Calculated properties

crystal	symmetry	theory	energy of mixing from Mo2O3 and W2O3 in the R-3c structure [meV/atom]
MoWO3	R3c	vdW-DF3-opt1	-10.19